Computed values

* monoclinic MgCd₂Zn₃O₆ (#6), neutral antisite Zn on the Cd sublattice (site 1 of 2), 24-atom cell, chemical potentials of the pure elements: r2SCAN+D3(BJ) defect formation enthalpy ΔH_f -1.0 eV
* cubic HfS₂ (hafnium(IV) sulfide) (#227): MACE-MPA-0 (machine-learned potential) incompressibility 47 GPa; vs measured: HfS2 (P-3m1): bulk modulus = 31.9 GPa
* (112̄0) hexagonal CaAuAs surface (#187), 15.2 Å thick layer: r²SCAN γ_surf 0.8 J/m²
* orthorhombic V₂Pd₃ (#63): r²SCAN lattice parameter a 13.58 angstrom, b-axis lattice constant 4.770 angstrom, cell length c 4.364 angstrom, mass per unit volume 9.897 g/cm^3, ⟨d_NN⟩ 2.662 angstrom, minimum nearest-neighbour distance 2.660 angstrom
* rhombohedral Al₄Hf₂ZrC₆ (#166), neutral interstitial H atom, cell size N_atoms = 52: r²SCAN largest atomic shift in the host crystal 0.141 angstrom
* orthorhombic SrSc₂TiO₆ (#31), neutral vacancy on the O sublattice (site 1 of 4), 40-atom cell, chemical potentials of the pure elements: SevenNet-l3i5 (machine-learned potential) defect formation enthalpy ΔH_f 5.1 eV
* monoclinic Ag₄CdGe₂S₇ (#9), substitutional Cl on the S site (site 6 of 7), 1 in every 14 substituted: LDA (remark: doubtful: it includes the strain energy of another functional's geometry) substitutional energy 0.3 eV
* rhombohedral KNa₂Au₃P₂ (#166): OFR2 V/N 23 Å3/atom
* hexagonal Ca₆NiSb₂ (#189), substitutional As on the Sb site, 1 in every 12 substituted: PBEsol D(E) averaged from about 0.4 eV below to about 0.4 eV above E_F 0.596 states/eV per atom
* La2FeAlO6 (I4/m), (100) surface, 10.8 Å film: r2SCAN+rVV10 (remark: not the ground state) IP 5.4 eV
* NiAs-type baria (#194), substitutional Br on the O site, 6.25% Br substitution: r²SCAN calculated largest spacing between adjacent energy levels near the Fermi level 2.895 eV, calculated energy gap between occupied and unoccupied states 0.000 eV; vs measured: undoped BaO (rocksalt, Fm-3m): band gap = 4.0 eV
* Sc6RuCo (I4/mmm), (100) surface, 11.1 Å film: AM05 magnetic moment per atom 0.1 μ_B/atom